{"compound": "glassy Hf₁₂.₅Al₂₅O₆₂.₅", "system": "Cd(Al) center, site-averaged, EF at VBM, referenced to hcp Cd and fcc Al", "method": "DFT (r2SCAN)", "remark": "the same calculation in HSE06 failed its lab check; a learned potential made the glass", "formation energy for q = 0 [eV]": 6.83, "formation energy for q = -1 [eV]": 7.20}
{"compound": "amorphous La2Si2O7", "system": "Sn on Si's site, mean over sites, Fermi level at the valence band's top, against grey Sn and Si", "method": "DFT (r2SCAN)", "remark": "the same calculation in HSE06 failed its lab check; a learned potential made the glass", "formation energy for q = +1 [eV]": 4.66, "formation energy for q = 0 [eV]": 4.94, "formation energy for q = -1 [eV]": 8.00, "formation energy for q = -2 [eV]": 10.18}